r²SCAN predicts that Rb2Al2O(PO4)2 (P-1) has a valence-band separation E$_{v1}$ − E$_{v2}$ of 0.01 eV.
r2SCAN+rVV10 predicts that monoclinic Fr$_2$O$_5$Se$_2$ (Cm) has a valence-band separation E$_{v1}$ − E$_{v2}$ of 0.21 eV.
r2SCAN+rVV10 predicts that triclinic C$_{15}$H$_{16}$N$_2$O$_2$ (P-1) has a valence-band separation E$_{v1}$ − E$_{v2}$ of 0.06 eV.
r²SCAN gives monoclinic O$_8$Pt$_3$Ra$_2$ (C2/m) a valence-band separation E$_{v1}$ − E$_{v2}$ of 0.58 eV.